With DFT (r2SCAN), we obtain for Ga$_{2}$Au$_{4}$Y$_{3}$ (C2/m, no. 12) a volume-normalized absorption cross section of a small nanosphere in water (400–700 nm) of 25 μm²/μm³ and a volume-normalized absorption cross section of a small nanosphere in water (700–1350 nm) of 5.5 μm²/μm³.
With DFT (r2SCAN), we obtain for InNi$_{2}$Nb$_{2}$ (P4$_{2}$/mnm, no. 136) a volume-normalized absorption cross section of a small nanosphere in water (400–700 nm) of 11 μm²/μm³ and a volume-normalized absorption cross section of a small nanosphere in water (700–1350 nm) of 3.7 μm²/μm³.
With DFT (r2SCAN), we obtain for Al$_{2}$Pt$_{9}$W (P4/mmm, no. 123) a volume-normalized absorption cross section of a small nanosphere in water (400–700 nm) of 8.6 μm²/μm³ and a volume-normalized absorption cross section of a small nanosphere in water (700–1350 nm) of 2.7 μm²/μm³.
Calculations on Sc$_{3}$Y$_{4}$S$_{8}$ (C2/m, no. 12) with DFT (r2SCAN) yield a volume-normalized absorption cross section of a small nanosphere in water (400–700 nm) of 26 μm²/μm³ and a volume-normalized absorption cross section of a small nanosphere in water (700–1350 nm) of 22 μm²/μm³.